Q: What does SevenNet-0 (machine-learned potential) give for HfTi5Sn2O (Cm)?
A: The lowest optical phonon at the zone centre (negative if imaginary) is 52.19 cm⁻¹.

Q: What does MS2 give for Rb2NbBr4I2 (I4/mmm)?
A: The density of states within about 0.2 eV of the Fermi level is 1.033 states/eV per atom.

Q: What does HSE06 give for aluminium arsenate (C2)?
A: The density is 2.904 g/cm³, the mean distance to the nearest neighbour is 1.672 Å, the lattice constant a is 16.05 Å, the lattice constant b is 7.256 Å, the lattice constant c is 7.296 Å and the β of the conventional cell is 116.8 °.
Experimentally, AlAsO4 (trigonal, P3121) has a density of 3.359 g/cm³.

Q: What does SCAN give for Li8Zn (I4/mmm)?
A: The calculated band gap is 0.00 eV.

Q: What does SCAN give for Nb2CSb MAX phase?
A: The calculated band gap is 0.00 eV.

Task: estimate the PBEsol result for iron oxyfluoride (P41212) (remark: not the ground state).
Answer: net magnetic moment 1.13 μB per atom

Q: What does HSE06 give for AgAlIBr3 (P1)?
A: The calculated band gap is 4.33 eV.

Task: estimate the PBEsol result for LaScO (P4/nmm).
Answer: formation energy -1.75 eV per atom

Task: estimate the HSE06 result for PdAl2 (Fm-3m) (at 8 GPa).
Answer: volume 16.1 Å³ per atom

Task: estimate the r²SCAN+D3(BJ) result for C18H10S2 (P21/c).
Answer: formation energy -0.03 eV per atom

Q: What does HSE06 give for Ni5Cu (P-6m2) (+1.5% biaxial strain in the (0001) plane)?
A: The net magnetic moment is 0.72 μB per atom.

Q: What does PBEsol give for epsilon1-Cu3Ge (Pmmn) (+2% uniaxial strain along [100])?
A: The density of states within about 0.2 eV of the Fermi level is 0.269 states/eV per atom, the energy relative to the unstrained cell is 2.115 meV/atom and the uniaxial stress, positive in tension is 2.777 GPa.

Q: What does G0W0+BSE give for Ga2AlN3 (P3m1)?
A: The refractive index at 589 nm with excitons is 2.219.

Task: estimate the SOGGA result for IrRe3 (Pm-3m) (remark: doubtful).
Answer: density of states within about 0.2 eV of the Fermi level 0.661 states/eV per atom and mean Fermi velocity 5.654 10⁵ m/s

Task: estimate the HSE12s result for SrLa2Te2F4 (I4/mmm) (-1% uniaxial strain along [001]).
Answer: calculated smallest direct gap 1.321 eV

Q: What does PET-OMat-S (machine-learned potential) give for Sr2FeWSe6 (Fm-3m) (remark: without LO-TO splitting)?
A: The highest zone-center phonon frequency is 250 cm⁻¹.